First-principles data

## CdNaRbO₂ [No. 15], (001) facet, 4.8 Å film
r²SCAN results
VBM depth below vacuum: 2.83 eV

## Ni₂RhNb [No. 59], (001) facet, 9.2 Å film
HSE results
remark: doubtful: it includes the strain energy of another functional's geometry
γ_surf: 2.79 J/m²

## Ta6Co7 [R-3m], (10-11) surface, 4.1 Å film
r²SCAN results
density of states within about 0.2 eV of the Fermi energy: 1.138 states/eV per atom

## Ga₂Pt₂Ca [No. 139], (100) facet, 6.1 Å film
HSEsol results
remark: doubtful
density of states within about 0.2 eV of the Fermi energy: 0.268 states/eV per atom

## RhZrMg [No. 62], (001) facet, 8.2 Å film
LDA results
density of states within about 0.2 eV of the Fermi energy: 0.794 states/eV per atom

## Pt2SeS3 [P-3m1]
r2SCAN+rVV10 results
remark: doubtful: it includes the strain energy of another functional's geometry
formation energy per atom: -0.50 eV per atom

## Al₂Cs₂P₂O₉ [No. 2], silicon at the aluminum position (Si_Al), 1 in 4
r²SCAN results
a-axis lattice constant: 4.938 Å
unit-cell parameter b: 7.133 Å
c lattice constant: 8.369 Å
average bond length at the dopant site (4 nearest neighbors): 1.634 Å
change in average atomic volume: 4.149 %

## Sn₃GaPt₁₂ [No. 123]
OFR2 results
density of states within about 0.4 eV of the Fermi energy: 0.396 states/eV per atom